Calculated properties

| formula | system | method | remark | result |
|---|---|---|---|---|
| H-passivated Ge(100)-2×1 with each dimer atom bonded to one H | reaction Ge-H* + HfCl4 → Ge-HfCl3* + HCl, slab cell with a surface area of 1.28 nm² | rev-vdW-DF2//r2SCAN+rVV10 | not checked against measurements | reaction energy to the adsorbed products, relative to the separated reactants 0.72 eV; net reaction energy with reactants and products at infinite separation 1.08 eV; energy required to desorb the gaseous product 0.36 eV |
| amorphous HfO2 with 6.7 OH/nm² | reaction O-H* + HfCp(OMe)3 → O-Hf(C5H5)(OMe)2* + MeOH (HfCp(OMe)3 = (cyclopentadienyl)trimethoxohafnium) at a full inhibitor layer of butanethiol (bound by BuSH + OH* → C4H9S* + H2O; 3.3 per nm²), slab cell with a surface area of 1.19 nm² | ωB97M-V//r2SCAN+rVV10 | not checked against measurements; a surface atom is drawn up, over an unknown barrier; one patch of a glass that a learned potential made | reaction energy to the adsorbed products, relative to the separated reactants 0.02 eV; net reaction energy with reactants and products at infinite separation 0.75 eV |